Calculations on the recoil ejection of Mo from the surface of initially bare Mo(110), then modified (added F: 3.6 per nm²) (kick along the outward normal to the Mo atom, which has 10 Mo-Mo and 1 Mo-F bonds to the surface and lies 1.43 Å below the highest atom, 0.84 nm² cell at 0 K, one trajectory after a recoil of 8.331 eV) with r2SCAN molecular dynamics yield a maximum restoring force F$_{max}$ on Mo of 3.98 eV/Å, a molybdenum height increase Δh at peak force of 0.84 Å, an ejection angle from the surface normal as the Mo clears the surface of 35 °, an in-plane kinetic energy of Mo on leaving the surface of 0.18 eV, a total kinetic energy of the slab atoms at the moment the Mo comes clear of 0.53 eV and a maximum displacement magnitude among slab atoms when the Mo recoil has just cleared the surface of 0.23 Å.